First-principles data

[MACE-MPA-0 (machine-learned potential)] VFe2Pd4Pt2 (C2/m): Voigt–Reuss–Hill shear modulus = 75.11 GPa, Young's modulus (Voigt–Reuss–Hill average) = 198.2 GPa, highest Γ-point phonon frequency of the simulation cell = 243.4 cm-1, enthalpy of mixing ΔH_mix from the Fmmm end members VFe2Pd6 and VFe2Pt6 = -8.067 meV atom⁻¹, polycrystalline Poisson's ratio ν (Hill average) = 0.319, longitudinal wave speed cL in a polycrystal = 4.769 km/s
[PET-OMat-S+D3(BJ) (machine-learned potential)] Ba2Sc2CuAgSe6 (Pm): Voigt–Reuss–Hill shear modulus = 23.68 GPa, Young's modulus (Voigt–Reuss–Hill average) = 61.04 GPa, highest Γ-point phonon frequency of the simulation cell = 257.7 cm-1, enthalpy of mixing ΔH_mix from the P21/m end members BaScCuSe3 and BaScAgSe3 = 8.014 meV atom⁻¹, polycrystalline Poisson's ratio ν (Hill average) = 0.289, longitudinal wave speed cL in a polycrystal = 3.760 km/s
[HSE06 hybrid DFT] Mn3Ge (Pm-3n) (remark: doubtful): Voigt–Reuss–Hill shear modulus = 49.99 GPa, Young's modulus (Voigt–Reuss–Hill average) = 120.5 GPa, stiffness matrix element C11 = 166.8 GPa, stiffness matrix element C12 = 19.08 GPa, stiffness matrix element C44 = 38.32 GPa, polycrystalline Poisson's ratio ν (Hill average) = 0.206
[DFT (PBEsol)] Ca2LaBiO6 (R-3): Voigt–Reuss–Hill shear modulus = 55.79 GPa, Young's modulus (Voigt–Reuss–Hill average) = 143.4 GPa, stiffness matrix element C11 = 208.8 GPa, stiffness matrix element C12 = 94.55 GPa